Computed values

compound  space group  system  method  DOS within ~0.4 eV of E_F [states/eV per atom]
RhPd3Ge4  Pm  neutral Rh-on-Ge antisite (site 1 of 4), 32-atom cell  HSE06 hybrid DFT  0.311
tetragonal Ti₂₃PbAu₈  No. 119  -  DFT (PBEsol)  1.086
orthorhombic CaPdNiAl₅  No. 44  -  r2SCAN meta-GGA  0.328
orthorhombic La₃YBi₃Sb  No. 38  -  HSE06 hybrid DFT  0.096